ωB97M-V//ωB97X-D3(BJ) predicts that the gas-phase dissociation MoF5(SMe)⁺ → MoF5 + SMe⁺ (remark: not checked against measurements) has an energy change on dissociation at 0 K of 0.76 eV.
ωB97M-V//ωB97X-D3(BJ) gives the gas-phase dissociation SiF2I⁻ → SiF2 + I⁻ (remark: not checked against measurements) an energy change on dissociation at 0 K of 1.00 eV.
ωB97M-V//ωB97X-D3(BJ) predicts that the gas-phase dissociation BMe2(NMe2)⁺ → BMe2⁺ + NMe2 (remark: not checked against measurements) has an energy change on dissociation at 0 K of 2.80 eV.
ωB97M-V//ωB97X-D3(BJ) predicts that the gas-phase dissociation Zn(dmae)⁺ → Zn + dmae⁺ (rearranged) (dmae: 2-dimethylaminoethoxo) (remark: not checked against measurements; the ion is at best metastable) has an energy change on dissociation at 0 K of -0.10 eV.
ωB97M-V//ωB97X-D3(BJ) predicts that the gas-phase dissociation GeCl3(SMe)⁻ → GeCl2(SMe)⁻ + Cl (remark: not checked against measurements) has an energy change on dissociation at 0 K of 2.01 eV.
ωB97M-V//ωB97X-D3(BJ) predicts that removal of one neutral hydrogen atom from SiHClBr⁺ in vacuum to leave SiClBr⁺ (remark: not checked against measurements) has an energy change on dissociation at 0 K of 3.69 eV.
ωB97M-V//ωB97X-D3(BJ) gives the gas-phase dissociation ZrCl3(NEt2)⁺ → ZrCl2(NEt2) + Cl⁺ (remark: not checked against measurements) an energy change on dissociation at 0 K of 9.67 eV.
ωB97M-V//ωB97X-D3(BJ) predicts that the gas-phase dissociation Si(CF3)Cl2⁺ → SiCl2⁺ + CF3 (remark: not checked against measurements) has an energy change on dissociation at 0 K of 3.11 eV.
ωB97M-V//ωB97X-D3(BJ) predicts that the gas-phase dissociation PH2(SMe)⁻ → PH(SMe) + H⁻ (remark: not checked against measurements; the ion is at best metastable) has an energy change on dissociation at 0 K of 2.17 eV.
ωB97M-V//ωB97X-D3(BJ) gives the gas-phase dissociation Si(SiMe3)F2⁻ → SiF2 + SiMe3⁻ (remark: not checked against measurements) an energy change on dissociation at 0 K of 1.98 eV.
ωB97M-V//ωB97X-D3(BJ) gives the gas-phase dissociation SnMe2(OH)⁻ → SnMe2 + OH⁻ (remark: not checked against measurements) an energy change on dissociation at 0 K of 2.98 eV.
ωB97M-V//ωB97X-D3(BJ) gives the gas-phase dissociation ZnH(NiPr2)⁻ → ZnH⁻ + NiPr2 (remark: not checked against measurements; the ion is at best metastable) an energy change on dissociation at 0 K of 1.89 eV.
ωB97M-V//ωB97X-D3(BJ) gives the gas-phase dissociation InMe2⁻ → InMe + CH3⁻ (remark: not checked against measurements) an energy change on dissociation at 0 K of 2.29 eV.
ωB97M-V//ωB97X-D3(BJ) predicts that loss of neutral SiH3 from Si(SiH3)Cl⁻ to form SiCl⁻ in the gas phase (remark: not checked against measurements) has an energy change on dissociation at 0 K of 2.92 eV.
ωB97M-V//ωB97X-D3(BJ) gives the gas-phase dissociation TiHF2⁺ → TiF2⁺ + H (remark: not checked against measurements) an energy change on dissociation at 0 K of 1.59 eV.
ωB97M-V//ωB97X-D3(BJ) predicts that the gas-phase dissociation AlHMe2⁺ → AlMe2 + H⁺ (remark: not checked against measurements) has an energy change on dissociation at 0 K of 7.94 eV.